Computed values

Sb₂Te₃, freestanding sheet
functional: revPBE
theoretical direct band gap: 0.963 eV

4H-BaRuO₃ (P6₃/mmc), ε_biax = +1.5% in the (0001) plane
functional: PBEsol
remark: doubtful
D(E) averaged from about 0.4 eV below to about 0.4 eV above EF: 0.614 states/eV per atom